Calculated properties

Task: estimate the DFT-HSE06 result for LiScSn in F-43m.
Answer: formation energy -0.4 eV/atom

Q: What does DFT-HSE06 give for Hg3Zn3Se2S4 in P-4m2?
A: The calculated least direct gap is 1.27 eV.

Q: What does Boltzmann equation in PET-MAD, on a structure that the potential relaxed and DFT didn't give for Ca2Sn3O8 in R-3m (temperature: 300)?
A: The share of the lattice thermal conductivity that is tunnelling between modes at 300 K by the Boltzmann equation in a learned potential is 2.27 %, the share of the heat-carrying phonons' scattering that is by four-phonon collisions at 300 K by the Boltzmann equation in a learned potential is 2.4 %, the free path beyond which half of the heat is carried at 300 K by the Boltzmann equation in a learned potential is 67.2 nm, the lattice thermal conductivity along a at 300 K by the Boltzmann equation in a learned potential is 17.63 W/(m K), the lattice thermal conductivity along b at 300 K by the Boltzmann equation in a learned potential is 17.63 W/(m K) and the lattice thermal conductivity along c at 300 K by the Boltzmann equation in a learned potential is 9.99 W/(m K).

Q: What does DFT-r2SCAN give for Ti4Ta3C4N3 in R-3m?
A: The bulk modulus is 305 GPa.

Q: What does Boltzmann transport at a constant relaxation time (r2SCAN's bands fitted to HSE06's, with spin-orbit coupling) give for WSi2 in Fddd?
A: The complexity factor with 10²⁰ holes per cm³ at 600 K is 1.7.

Q: What does r2SCAN+U give for Lu2CrSbO7 in P4122 (remark: the magnetic order is undecided)?
A: The magnetic moment is 0.3 μB/atom.

Q: What does r2SCAN+rVV10 give for Cu3VSeS3 in Cmc21?
A: The lattice thermal conductivity along a at 300 K by the Boltzmann equation in r2SCAN is 9.22 W/(m K), the lattice thermal conductivity along b at 300 K by the Boltzmann equation in r2SCAN is 9.56 W/(m K), the lattice thermal conductivity along c at 300 K by the Boltzmann equation in r2SCAN is 8.82 W/(m K), the free path beyond which half of the heat is carried at 300 K by the Boltzmann equation in r2SCAN is 147.0 nm, the mean lattice thermal conductivity with one isotope of each element at 300 K by the Boltzmann equation in r2SCAN is 9.40 W/(m K) and the share of the heat-carrying phonons' scattering that is by four-phonon collisions at 300 K by the Boltzmann equation in r2SCAN is 13.4 %.

Q: What does r2SCAN+DMFT at 600 K with a fixed double counting, paramagnetic, with an assumed rate for phonons give for Ho6MgFeNi8Sb8 in F-43m (double counting: fixed, bands: r2scan, kelvin: 600)?
A: The resistivity at 600 K by DMFT is 415 μΩ cm and the Seebeck coefficient at 600 K by DMFT is 42 μV/K.

Q: What does DFT-r2SCAN give for CsBaVSe4 in Pnma?
A: The formation energy is -1.5 eV/atom.

Task: estimate the DFT-r2SCAN result for Zn5GeAs2S4 in P-4m2.
Answer: calculated band gap 0.9 eV

Q: What does DFT-r2SCAN give for Zr6SiB11 in P-62m (spin-orbit: if heavy)?
A: The phonon-limited resistivity at 300 K along the best direction in r2SCAN, with any correction for spin-orbit coupling is 6.93 μΩ cm, the ratio of the highest to the lowest resistivity by direction in r2SCAN, with any correction for spin-orbit coupling is 1.24, the phonon-limited resistivity at 77 K by Ziman's formula in r2SCAN, with any correction for spin-orbit coupling is 0.42 μΩ cm, the rise of the phonon-limited resistivity with temperature at 300 K is 0.499 % per K, the Drude lifetime of the electrons at 300 K in r2SCAN, with any correction for spin-orbit coupling is 22.1 fs and the plasma energy in r2SCAN, with any correction for spin-orbit coupling is 5.46 eV.

Task: estimate the Meep, on r2SCAN result for WRe2N in P3m1.
Answer: wire-grid extinction ratio at 365 nm 52.3 dB and wire-grid transmittance at 365 nm 55 %